Compound & Symmetry & Method & Clamped-ion dielectric permittivity ε(∞) & Frequency of the lowest-lying optic mode at the zone centre [cm⁻¹] & Frequency of the highest optical mode at the Γ point (LO–TO splitting included) [cm⁻¹] & measured \\
\hline
LiNbO3-type LiTaO$_3$ & - & HSE06 hybrid DFT & 4.32 & 145 & 933 & electronic permittivity = 4.75 (single crystal, at 500 nm, along c, square of index near 500 nm, not long-wavelength limit) \\
KCd(CO$_3$)F & No. 187 & r2SCAN meta-GGA & 2.63 & -217 & 1544 & - \\